Within r2SCAN+rVV10, C3H7Br2NO2Pb (P21/c) is found to have a shortest N–H distance of 1.03 angstrom, a shortest H–C distance of 1.09 angstrom, a shortest C–O distance of 1.27 angstrom, a shortest H–Br distance of 2.41 angstrom and a shortest Pb–O distance of 2.57 angstrom.

Ta2CTe2 (P-3m1) was studied in r2SCAN+rVV10, where its ε′(633 nm) equals 4.6 and its imaginary dielectric function ε2(633 nm) equals 11.

CuAl (P-6m2) was studied in r²SCAN, where its average Cu Bader charge equals -0.96 e and its average Al Bader charge equals 0.96 e.

NaBeCrTe3 (Cmcm) was studied in r2SCAN+rVV10, where its net spin moment equals 0.50 Bohr magnetons per atom.

RbC8 (Fddd) was studied in r²SCAN, where its CIELAB lightness L* equals 68, its CIELAB red-green coordinate a* equals 8, its color parameter b* equals 80 and its chroma in the CIE L*a*b* colour space equals 80.

Within r²SCAN, CaY5In3 (P63/mcm) is found to have a ΔEf of -0.50 eV per atom.

Within r²SCAN, BaLaPt2 (P4/mmm) is found to have a reflectivity for light of wavelength 450 nm of 49 %, a reflectivity for light of wavelength 550 nm of 48 %, a reflectivity for light of wavelength 633 nm of 50 % and a reflectivity for light of wavelength 650 nm of 49 %.

AuF (P21/m) was studied in r2SCAN+rVV10, where its shortest Au–F distance equals 2.14 angstrom.

Within r²SCAN, HfNb2Al4 (I4/mmm) is found to have an elastic tensor component C11 of 246 GPa, an elastic tensor component C12 of 102 GPa, an elastic tensor component C13 of 80.0 GPa, an elastic tensor component C33 of 240 GPa, an elastic tensor component C44 of 91.6 GPa and an elastic tensor component C66 of 133 GPa.

Pb2ZnF6 (P42/ncm) was studied in r²SCAN, where its band-gap shift per unit pressure equals 26.0 meV/GPa, its calculated volume deformation potential of the band gap aV equals -1.60 eV, its calculated hydrostatic deformation potential of the lowest direct gap (dE/d ln V) equals -1.60 eV and its bulk modulus equals 61.4 GPa.

Ca2Au7Zn (P-4m2) was studied in r²SCAN, where its ε′(633 nm) equals -8.1 and its imaginary dielectric function ε2(633 nm) equals 11.

Within r²SCAN, La6Zn5Al (Cmmm) is found to have a plasma frequency of 3.37 eV, a root-mean-square Fermi velocity of 3.37 ×10⁵ m/s, a resistivity–mean free path product (ρλ) of 16.5 ×10⁻¹⁶ Ω m², a minimum plasma energy ħω_p of 3.34 eV, a maximum plasma energy ħω_p of 3.40 eV and a ρλ product along the best axis of 15.6 ×10⁻¹⁶ Ω m².

Within r2SCAN+U, BaCu(TeO3)2 (C2/c) is found to have a Cu quadrupolar coupling magnitude of 38.2 MHz, a highest nuclear quadrupole resonance frequency of copper of 19.2 MHz, an EFG tensor eigenvalue Vzz for Te of -43.8 ×10²¹ V/m² and an EFG asymmetry parameter η at the Te site of 0.18.

Within r2SCAN+rVV10, NaCrGeSe3 (P21/m) is found to have an energy above hull (E_hull) of 17 meV/atom, a cohesive energy per atom of 3.64 eV per atom and a density ρ of 4.70 g/cc.

Within r²SCAN, ScIrGa2 (Cmcm) is found to have a Ga 4p PDOS per atom integrated over occupied states of 2.3 and a Ga 4p-band center vs. EF (occupied states) of -3.47 eV.

Within r²SCAN, Ca2Fe3Al9 (C2/c) is found to have a ρλ along the worst axis of 47.6 ×10⁻¹⁶ Ω m² and a degree of spin polarization of the current of 35 %.

Within r2SCAN+rVV10 shifted to the HSE06 gap, POF (P21) is found to have a direct absorption edge (α = 1 μm⁻¹) of 5.22 eV, a calculated absorption threshold measured from the band-gap energy of 0.02 eV, a direct absorption edge (α = 10 μm⁻¹) of 5.25 eV, an α at 589 nm (direct transitions only) of 0.00 per μm and a maximum theoretical PV efficiency for a 0.5-micrometer-thick absorber (direct absorption only) of 0.0 %.

Within r²SCAN, Pd8Te2Se (C2/m) is found to have a Pd 4d partial density of states at the Fermi level per eV per Pd atom of 0.34, a Te 5s partial density of states at the Fermi level per eV per Te atom of 0.12, a Te 5p partial density of states at the Fermi level per eV per Te atom of 0.38 and a Se 4p partial density of states at the Fermi level per eV per Se atom of 0.51.

Within r²SCAN, Ta3AsSe3 (P63/m) is found to have a Ta 5d PDOS per atom integrated over occupied states of 4.1, a Ta 5d-band center vs. EF (occupied states) of -3.07 eV, an As 4s PDOS per atom integrated over occupied states of 1.5, an As 4s-band center vs. EF (occupied states) of -12.21 eV, an As 4p PDOS per atom integrated over occupied states of 3.7 and an As 4p-band center vs. EF (occupied states) of -4.23 eV.

TlAgPuBr6 (P-31c) was studied in r2SCAN+U, where its shortest Pu–Br distance equals 2.78 angstrom, its shortest Ag–Br distance equals 2.88 angstrom and its shortest Tl–Br distance equals 3.29 angstrom.

Within r2SCAN+rVV10, Tl6MgBr8 (Fm-3m) is found to have a volume per atom of 37.1 A^3/atom.

Within r²SCAN, La2PdCu (P21/m) is found to have a ⟨V_Bader⟩(La) of 24.9 Å³, a ⟨V_Bader⟩(Pd) of 28.4 Å³ and a ⟨V_Bader⟩(Cu) of 23.7 Å³.

Within r2SCAN+U, CsCo(SeO4)2 (P-1) is found to have a Co quadrupolar coupling magnitude of 218 MHz, a highest nuclear quadrupole resonance frequency of cobalt of 46.6 MHz, an EFG tensor eigenvalue Vzz for Se of -6.00 ×10²¹ V/m² and an EFG asymmetry parameter η at the Se site of 0.26.

Within r²SCAN, Y7PS5 (C2/m) is found to have an EFG tensor eigenvalue Vzz for P of 3.50 ×10²¹ V/m² and an EFG asymmetry parameter η at the P site of 0.57.

(NH4)2Co[B6O7(OH)6]2·4H2O (P-1) was studied in r2SCAN+U+rVV10, where its density-of-states mass of conduction electrons equals 15 mₑ, its 300 K effective density of conduction-band states NC equals 1.5e+21 cm^-3, its energy difference from the first conduction band to the next with the same spin equals 1.05 eV, its ΔE from CBM to opposite-spin CBM equals 1.21 eV, its m*_DOS,h equals 15 mₑ and its VB effective density of states at 300 K equals 1.4e+21 cm^-3.

ordered Rb1.5Na0.5CeTe3 (C2/m) was studied in r2SCAN+rVV10 shifted to the HSE06 gap, where its refractive index for 589 nm light polarised parallel to the a-axis equals 2.64, its refractive index for 589 nm light polarised parallel to the b-axis equals 2.68 and its index of refraction at 589 nm for light polarized perpendicular to the ab-plane equals 2.73.

Within r²SCAN, Cs2KNpO5 (Immm) is found to have a shortest Np–O distance of 1.95 angstrom, a shortest Cs–O distance of 3.01 angstrom and a shortest K–O distance of 3.14 angstrom.

Within r²SCAN, MgPdP (P-62m) is found to have a ρλ along the worst axis of 17.9 ×10⁻¹⁶ Ω m².

Tl2Pb2Se3 (C2/m) was studied in r2SCAN shifted to the HSE06 gap+SOC, where its real part of the refractive index at 589 nm with the electric field 23° off the a axis equals 4.62, its refractive index for 589 nm light polarised parallel to the b-axis equals 4.63 and its refractive index n for 589 nm light polarised at 19° to the c axis equals 4.91.

BaCaSi (P-62m) was studied in r²SCAN, where its CIELAB lightness L* equals 74, its CIELAB red-green coordinate a* equals 1, its color parameter b* equals 6 and its chroma in the CIE L*a*b* colour space equals 6.

Within r2SCAN+rVV10, C8H7CoN3OS2 (P-1) is found to have a B0 of 16 GPa.

Within r2SCAN+U, SrSnVF6 (P-31c) is found to have a density-of-states mass of conduction electrons of 0.80 mₑ, a 300 K effective density of conduction-band states NC of 1.8e+19 cm^-3, an energy difference from the first conduction band to the next with the same spin of 1.31 eV, a ΔE from CBM to opposite-spin CBM of 0.03 eV, a m*_DOS,h of 25 mₑ and a VB effective density of states at 300 K of 3.2e+21 cm^-3.